Within rSCAN, SrAl2Se4 (I422) (remark: doubtful: it includes the strain energy of another functional's geometry) is found to have a formation energy per atom of -1.5 eV per atom. Within PET-OMat-S (machine-learned potential), orthorhombic Hf1 La2 N1 (Immm, No. 71) is found to have a formation energy per atom of -0.7 eV per atom. Within HSE06+D3(BJ), triclinic As1 S4 Sc1 (P-1, No. 2) is found to have a formation energy per atom of -1.0 eV per atom. monoclinic Au1 In1 Pd1 (C2/m, No. 12) was studied in MACE-MPA-0 (machine-learned potential), where its formation energy per atom equals -0.4 eV per atom. tetragonal K3 Na4 Rb1 S4 (I4mm, No. 107) was studied in GGA-PBEsol, where its formation energy per atom equals -1.1 eV per atom. Hg3S2Se (Immm) was studied in GGA-PBEsol, where its formation energy per atom equals -0.1 eV per atom. orthorhombic Au4 Cu1 Ga1 (Cmmm, No. 65) was studied in HSE (remark: doubtful: it includes the strain energy of another functional's geometry), where its formation energy per atom equals -0.1 eV per atom. NbW3VC5 (P3m1) was studied in PET-OMat-S (machine-learned potential), where its formation energy per atom equals -0.2 eV per atom. Within HSE, monoclinic Al2 Li2 S3 Se1 (C2, No. 5) is found to have a formation energy per atom of -1.4 eV per atom. cubic Al1 Au1 Ir1 Zr1 (F-43m, No. 216) was studied in mBEEF, where its formation energy per atom equals -0.8 eV per atom. tetragonal Ba1 Ga1 Li1 Sb2 (I-4m2, No. 119) was studied in r²SCAN, where its formation energy per atom equals -0.8 eV per atom. Within r2SCAN+rVV10+SOC, cubic F6 Mg1 Pb1 (Fm-3m, No. 225) is found to have a formation energy per atom of -2.7 eV per atom.